Simulation summary

DD-RSH-CAM gives Na on Dy's site in Dy2O3 (Ia-3) (on the 8a site with 6 O neighbours at a mean 2.28 Å) a zero-phonon line (ZPL) for electron capture at q = -1 of 4.43 eV, a lattice relaxation energy for electron capture by the -1 charge state of 1.35 eV, a mean phonon energy of the q → q − 1 electron-capture transition with q = -1 of 45 meV, a lower bound on the HR factor for electron capture at charge -1 of 30.2, a classical barrier for electron capture by multiphonon emission at a center of charge -1 of 1.75 eV and a PL peak position for radiative electron capture by the -1 charge state of 3.08 eV.